DFT results

Task: estimate the r2SCAN meta-GGA result for AcTiO3 (Pm-3m).
Answer: calculated bandgap energy 0.00 eV

Q: What does HSE06 hybrid DFT give for trigonal In$_{7}$As$_{5}$Te$_{3}$ (P3m1)?
A: The calculated bandgap energy is 0.91 eV.

Q: What does r2SCAN meta-GGA give for trigonal MgAl$_{2}$ZrN$_{4}$ (P$\bar{3}$m1)?
A: The K$_{0}$ is 190 GPa.

Q: What does r2SCAN meta-GGA give for a (101) slab of monoclinic La$_{2}$W$_{2}$O$_{9}$ (P2$_{1}$/c) (remark: perhaps lowered by a distortion)?
A: The E$_{surf}$ is 0.86 J m-2.